## (110)-oriented PrPt surface [Cmcm, orthorhombic], terminated by Pt over Pr
r2SCAN results
direction-averaged surface stress (tensile positive): 0.7 N/m

## Fe3Ge4 [C2/m], (20-1) surface, ending in Ge over Ge and Fe
r2SCAN results
direction-averaged surface stress (tensile positive): 2.0 N/m

## (100)-oriented Y6As3PSe2 surface [C2/m, monoclinic], terminated by Y2AsSe over Y2AsP
r2SCAN results
direction-averaged surface stress (tensile positive): 1.5 N/m

## (101)-oriented BaZrN2 surface [P4/nmm, tetragonal], terminated by Ba over N
r2SCAN results
direction-averaged surface stress (tensile positive): 1.9 N/m

## (101)-oriented RhBi3 surface [Pnma, orthorhombic], terminated by Bi over Bi, Bi and Bi
r2SCAN+rVV10 results
direction-averaged surface stress (tensile positive): 0.3 N/m

## Ir2Si [Pnma], (100) surface, ending in Si over Ir
r2SCAN results
direction-averaged surface stress (tensile positive): 2.1 N/m

## (001)-oriented TiTe4 surface [P4/mcc, tetragonal], terminated by a half-occupied layer of Te over Ti
r2SCAN+rVV10 results
direction-averaged surface stress (tensile positive): 0.0 N/m

## (10-14)-oriented Hf2GaN surface [R-3m, rhombohedral], terminated by Hf over GaN
r2SCAN results
direction-averaged surface stress (tensile positive): 4.1 N/m

## (10-11)-oriented Pt3CuAg2 surface [P-3m1, trigonal], terminated by a half-occupied layer of Cu over Pt
r2SCAN results
direction-averaged surface stress (tensile positive): 2.1 N/m

## (31-2)-oriented SbS2 surface [C2/m, monoclinic], terminated by S over S, S and SbS
r2SCAN+rVV10 results
direction-averaged surface stress (tensile positive): -0.2 N/m

## Y3HfAs4 [Cmmm], (110) surface, ending in half a plane of Y over 2 As
r2SCAN results
direction-averaged surface stress (tensile positive): -0.1 N/m

## (101)-oriented double perovskite Sr2MgWO6 surface [I4/m, tetragonal], terminated by a half-occupied layer of Mg over O
r2SCAN results
direction-averaged surface stress (tensile positive): -1.3 N/m

## (111)-oriented Pt2ZrIn surface [Fm-3m, cubic], terminated by a half-occupied layer of In over Pt
r2SCAN results
direction-averaged surface stress (tensile positive): 2.1 N/m

## (001)-oriented LaScSb surface [I4/mmm, tetragonal], terminated by La over Sb
r2SCAN+rVV10 results
direction-averaged surface stress (tensile positive): 0.0 N/m

## Sc6SiTe5 [C2/m], (10-1) surface, ending in Sc over Sc4SiTe5
r2SCAN results
direction-averaged surface stress (tensile positive): 1.6 N/m

## (001)-oriented CrB-type CaSi surface, terminated by a half-occupied layer of CaSi over CaSi
r2SCAN results
direction-averaged surface stress (tensile positive): 1.2 N/m

## (10-10)-oriented CaPdTeO6 surface [P-31c, trigonal], terminated by Pd (out of PdTe) over a half-occupied layer of O, a half-occupied layer of O, Te (out of PdTe) and Ca2O4
r2SCAN results
direction-averaged surface stress (tensile positive): -0.5 N/m

## (010)-oriented Eu3NbO6 surface [P2_1/c, monoclinic], terminated by O over O and EuO
r2SCAN results
direction-averaged surface stress (tensile positive): 0.7 N/m

## (001)-oriented Y2Ru2In surface [Immm, orthorhombic], terminated by Y over Ru2In
r2SCAN results
direction-averaged surface stress (tensile positive): 2.3 N/m

## (110)-oriented Hg2CdSe2S surface [Cmc2_1, orthorhombic], terminated by HgCdSeS over Hg2Se2
r2SCAN+rVV10 results
direction-averaged surface stress (tensile positive): 0.3 N/m

## (011)-oriented LuGa2 surface [Imma, orthorhombic], terminated by Ga over Ga and Lu
r2SCAN results
direction-averaged surface stress (tensile positive): 0.8 N/m

## (110)-oriented Ge2MoO6 surface [C2/c, monoclinic], terminated by Ge over 3 O
r2SCAN+U results
direction-averaged surface stress (tensile positive): 0.7 N/m

## (10-11)-oriented Chevrel-phase TbMo6S8 surface, terminated by a half-occupied layer of Tb over S
r2SCAN results
direction-averaged surface stress (tensile positive): -2.3 N/m

## (001)-oriented TiRh4Zn2Al surface [P4/mmm, tetragonal], terminated by a half-occupied layer of ZnAl over 2 Rh
r2SCAN results
direction-averaged surface stress (tensile positive): 2.3 N/m

## (100)-oriented Ti3Mn2In surface [P4/mmm, tetragonal], terminated by a half-occupied layer of Ti over Mn2In
r2SCAN results
direction-averaged surface stress (tensile positive): 2.7 N/m

## rock-salt HoSe [Fm-3m], (100) surface, ending in HoSe over HoSe
r2SCAN results
direction-averaged surface stress (tensile positive): 2.7 N/m

## (100)-oriented Sn2IF3 surface [Cmcm, orthorhombic], terminated by Sn2IF3 over Sn2IF3
r2SCAN results
direction-averaged surface stress (tensile positive): -0.3 N/m

## SnGe4Te5 [Immm], (001) surface, ending in half a plane of SnTe over Ge
r2SCAN+rVV10 results
direction-averaged surface stress (tensile positive): 0.1 N/m

## (110)-oriented cubic Pt3Al surface, terminated by a half-occupied layer of Pt over PtAl
r2SCAN results
direction-averaged surface stress (tensile positive): 2.1 N/m

## Y6Ir2O [P21/c], (10-1) surface, ending in 2 Y over Y
r2SCAN results
direction-averaged surface stress (tensile positive): 2.1 N/m

## (110)-oriented Ag2FeGeSe4 surface [Pmn2_1, orthorhombic], terminated by Fe over Se
r2SCAN results
direction-averaged surface stress (tensile positive): -0.1 N/m

## (010)-oriented Ba4GeSiS8 surface [Pmc2_1, orthorhombic], terminated by Ba over 2 S
r2SCAN+rVV10 results
direction-averaged surface stress (tensile positive): 0.2 N/m